compound  space group  case  method  result
Sc2ZrN2  Immm, orthorhombic  -  r2SCAN  computed band gap 0.00 eV
Ni2HgCd  Fdd2  (110) surface  r2SCAN  work function 4.20 eV
Ti4CP3  P63/mmc, hexagonal  -  PBEsol  shear modulus 91 GPa; Young's modulus 230 GPa
V2P2O7  C2/c, monoclinic  -  r2SCAN  magnetic moment 0.00 μB per atom
MoBe4C3  P63/mmc  -  HSE06  computed band gap 0.86 eV
Ni3Be5  Im-3m, cubic  -  r2SCAN  formation energy -0.34 eV per atom
Mg4MnTe4S  I-4, tetragonal  -  r2SCAN+rVV10  formation energy -1.03 eV per atom
AgCu2TaTe4  P-42m, tetragonal  temperature: 300, mass of: Ag, mass: 197.0  Boltzmann equation in r2SCAN, with Ag's mass set to 197  share of the lattice thermal conductivity that is tunnelling between modes at 300 K by the Boltzmann equation in r2SCAN, with one element's mass changed 1.46 %; share of the heat-carrying phonons' scattering that is by four-phonon collisions at 300 K by the Boltzmann equation in r2SCAN, with one element's mass changed 9.6 %; free path beyond which half of the heat is carried at 300 K by the Boltzmann equation in r2SCAN, with one element's mass changed 105.2 nm; lattice thermal conductivity along a at 300 K by the Boltzmann equation in r2SCAN, with one element's mass changed 3.08 W/(m K); lattice thermal conductivity along b at 300 K by the Boltzmann equation in r2SCAN, with one element's mass changed 3.08 W/(m K); lattice thermal conductivity along c at 300 K by the Boltzmann equation in r2SCAN, with one element's mass changed 2.26 W/(m K)